| formula | space group | functional | remark | birefringence | lab value |
|---|---|---|---|---|---|
| α-KNO3 | Pnma | r²SCAN | of the electrons alone, at long wavelengths | 0.161 | size of the birefringence 0.17 (orthorhombic nitre, at 589 nm) |
| tetragonal potassium azide | - | r²SCAN | of the electrons alone, at long wavelengths | 0.221 | size of the birefringence 0.14 (at 589 nm, approximate value) |
| dolomite calcium magnesium dicarbonate | - | r²SCAN | of the electrons alone, at long wavelengths | 0.171 | size of the birefringence 0.18 (dolomite, single crystal) |
| Li2GeO3 | Cmc21 | r²SCAN | of the electrons alone, at long wavelengths | 0.0353 | - |
| scheelite-type barium molybdate(VI) | I41/a | r²SCAN | of the electrons alone, at long wavelengths | 0.00664 | - |
| orthorhombic barium disilicate | - | r²SCAN | of the electrons alone, at long wavelengths | 0.0276 | - |
| wurtzite AlN | P63mc | r²SCAN | of the electrons alone, at long wavelengths | 0.0487 | - |
| double perovskite lanthanum magnesium titanate | - | r²SCAN | of the electrons alone, at long wavelengths | 0.0323 | - |
| Nb4Ba5O15 | P-3m1 | r²SCAN | of the electrons alone, at long wavelengths | 0.128 | - |